PbNiH6 (R-3m) by EV93 -> mean clamped-ion dielectric constant 7.478, static refractive index n(0) averaged over directions 2.735, birefringence (n_e − n_o) 0.049
CN6O (Pnma), external pressure of 4 GPa by DFT-LDA -> calculated minimum vertical band gap 3.243 eV
In2ZnPdIr2Ti3 (Amm2), same cell size and shape as Zr3Ir2PdZnIn2 by r2SCAN meta-GGA -> electronic DOS in a window of about ±0.2 eV centered on the Fermi energy 0.705 states/eV per atom
Fe3YBa2O8 (P4/mmm) by HSE06 hybrid DFT -> highest spin magnetic moment among all atomic sites 4.253 μB [observed: ordered moment 3.8 μB (for Fe, 10 K, neutron diffraction)]
B2 NiAl (Pm-3m) by GGA-PBEsol (remark: without LO-TO splitting) -> top zone-centre optical mode 303 cm⁻¹
Sn2VTiS8 (P2/m), (001)-plane biaxial strain: +1% by HSE06+D3(BJ) -> total magnetic moment per atom 0.1 μ_B/atom
Br (Cmce) by GW (G0W0@r2SCAN) -> calculated minimum vertical band gap 3.196 eV
HfGeSeTe3 (Cmc2_1) by revPBE0 -> calculated band gap 1.6 eV
kesterite ZnCu2GeTe4, +1.5% [001] uniaxial strain by vdW-DF -> elastic strain energy 0.685 meV atom⁻¹, uniaxial stress σ (positive in tension) 0.475 GPa
SmB5C (P4mm) by SevenNet-l3i5 (machine-learned potential) (remark: without LO-TO splitting) -> top zone-centre optical mode 1328 cm⁻¹
MnPt4Co5 (P4/m) by SevenNet-0 (machine-learned potential) -> formation energy per atom -0.1 eV per atom
SnMgAg2S4 (I-42m) by DFT-LDA (remark: doubtful: it includes the strain energy of another functional's geometry) -> formation energy per atom -0.6 eV per atom